{"formula": "Ba3 Ge1 P4", "sg": "Pnma, No. 62", "xc": "r2SCAN+rVV10", "mean energy of the filled phosphorus 3p states measured from the valence band edge [eV]": -1.82}
{"formula": "Sc4 Te9 Y2", "sg": "P-3c1, No. 165", "xc": "r2SCAN+rVV10", "mean energy of the filled tellurium 5p states measured from the valence band edge [eV]": -2.35}
{"formula": "Br2 Cl4 Cs2 Pa1", "sg": "C2/m, No. 12", "xc": "r2SCAN+rVV10", "mean energy of the filled bromine 4p states measured from the valence band edge [eV]": -3.46, "number of 3p electrons per chlorine atom in filled states": 5.4, "mean energy of the filled chlorine 3p states measured from the valence band edge [eV]": -4.06}
{"formula": "Cs3YbBr6", "sg": "P42/m", "xc": "r2SCAN+rVV10", "mean energy of the filled bromine 4p states measured from the valence band edge [eV]": -0.99}
{"formula": "Cs1 Lu1 Se1 Te2 Zn1", "sg": "Cmcm, No. 63", "xc": "r2SCAN+rVV10", "mean energy of the filled selenium 4p states measured from the valence band edge [eV]": -2.76}
{"formula": "Br3 Cl3 Gd1 Na3", "sg": "R3, No. 146", "xc": "r2SCAN+rVV10", "mean energy of the filled chlorine 3p states measured from the valence band edge [eV]": -1.78}
{"formula": "Li2TlVSe4", "sg": "I-42m", "xc": "r2SCAN+rVV10", "mean energy of the filled selenium 4p states measured from the valence band edge [eV]": -2.17}
{"formula": "Cs2NpTe3", "sg": "Cmcm", "xc": "r2SCAN+rVV10", "mean energy of the filled tellurium 5s states measured from the valence band edge [eV]": -10.17, "number of 5p electrons per tellurium atom in filled states": 4.6, "mean energy of the filled tellurium 5p states measured from the valence band edge [eV]": -1.63}